Calculated properties

Calculations on HfPtS4 (No. 10) (-1.2% (100) biaxial strain) with PBE yield a CBM effective mass of 0.43 m0. With SevenNet-l3i5 (machine-learned potential), we obtain for Ga6AlP2As5 (No. 8) a θ_D from the mean sound velocity of 313.3 K. With PBE+SOC, we obtain for a sheet of BiInSe3 (biaxially strained in plane by +1.6%) (remark: doubtful) an E_vac − E_CBM of 5.37 eV. With PBE, we obtain for CuFeP (P-62m) an E_f of -0.07 eV/atom. Calculations on ZrNb3O8 (Cmmm) with LDA yield a mass density of 5.878 g/cm^3, an average nearest-neighbor distance of 2.017 angstrom, a cell length a of 6.814 angstrom, a unit-cell edge length b of 6.868 angstrom, a c of 6.012 angstrom and an average Nb-site bond length (6 nearest neighbors) of 2.024 angstrom. Calculations on Pd3CuSn2 (No. 71) with PBE (remark: without LO-TO splitting) yield an ω_max(Γ) of 184 cm^-1. Calculations on ordered Sn0.5Ge0.5Te (No. 166) with r²SCAN yield a volume per atom of 29.4 Å3/atom. Calculations on ScIn2GaO6 (No. 146) (-2% (0001) biaxial strain) with MACE-MPA-0 (machine-learned potential) yield a volume per atom of 11.8 Å3/atom.